First-principles data

monoclinic Fe4Pt3Pd (C2/m, No. 12); PBEsol+DMFT; largest paramagnetic-state d-shell local moment at long times 2.626 μ_B; largest instantaneous d-shell magnetic moment 2.839 μ_B
VZnGa2 (I-4m2), -1.2% uniaxial strain along [001]; PBEsol+DMFT; largest paramagnetic-state d-shell local moment at long times 0.524 μ_B; largest instantaneous d-shell magnetic moment 2.011 μ_B; quasiparticle mass enhancement factor m*/mb 1.475
orthorhombic Cr2Ru3Rh3Cd4 (Pmmm, No. 47); PBEsol+DMFT; largest paramagnetic-state d-shell local moment at long times 0.564 μ_B; largest instantaneous d-shell magnetic moment 2.113 μ_B; quasiparticle mass enhancement factor m*/mb 1.425
tetragonal LaCoGe (P4/nmm, No. 129), (001) plane strained biaxially by -2.25%; PBEsol+DMFT; largest paramagnetic-state d-shell local moment at long times 0.329 μ_B; largest instantaneous d-shell magnetic moment 1.442 μ_B; quasiparticle mass enhancement factor m*/mb 1.556
monoclinic HfZr2VN4 (Cm, No. 8); PBEsol+DMFT; largest paramagnetic-state d-shell local moment at long times 1.995 μ_B; largest instantaneous d-shell magnetic moment 2.457 μ_B
tetragonal Fe4Co3Pt (I4/mmm, No. 139); PBEsol+DMFT; largest paramagnetic-state d-shell local moment at long times 2.227 μ_B; largest instantaneous d-shell magnetic moment 2.584 μ_B
hexagonal CaNi3Si2 (P6/mmm, No. 191), (10-10) plane strained biaxially by -1%; PBEsol+DMFT; largest paramagnetic-state d-shell local moment at long times 0.055 μ_B; largest instantaneous d-shell magnetic moment 0.953 μ_B; quasiparticle mass enhancement factor m*/mb 1.139
orthorhombic ordered MnAl1.5Ga1.5 (C222, No. 21), (001) plane strained biaxially by -2.4%; PBEsol+DMFT; largest paramagnetic-state d-shell local moment at long times 1.683 μ_B; largest instantaneous d-shell magnetic moment 2.404 μ_B